Calculated properties

[r2SCAN+D3(BJ)] C₄N₅S₃ (P1̄, No. 2), +2% [010] uniaxial strain: theoretical band gap = 0.00 eV
[HISS] Ta6W5Nb (Immm), -1.5% biaxial strain in the (001) plane, other dimensions held: theoretical band gap = 0.00 eV
[DFT-HSE06] ordered ZnSn₀.₅Ge₀.₅P₂ (C2, No. 5), C2 configuration: theoretical band gap = 1.95 eV
[PBEsol+DMFT] ordered VMn₂Ge₀.₅Si₀.₅ (P4/mmm, No. 123), ordering with P4/mmm symmetry, 67% of pairs unlike: theoretical band gap = 0.00 eV
[DFT-HSE06] ZrCu₂Tl₂Se₄ (C2/m, No. 12): theoretical band gap = 0.94 eV
[HSE03] BiNiPd₆ (P4/mmm, No. 123): theoretical band gap = 0.00 eV
[DFT-HSE06] Ca2RuCoSn4 (Amm2), +1.5% biaxial strain in the (001) plane: theoretical band gap = 0.00 eV
[HSE12s] Ga5AlN3P3 (P3m1), on the lattice of Ga5AlN3As3: theoretical band gap = 0.00 eV